DFT results

TaW2B6 (space group R-3m)
functional: HSE06
remark: doubtful: the cell and its end members may not have kept one structure
mixing enthalpy with respect to P6/mmm TaB2 and P6/mmm WB2: -22.38 meV per atom

In2Se2BrI (space group Cm, monoclinic)
functional: r²SCAN+D4
electron effective mass m*: 0.21 m₀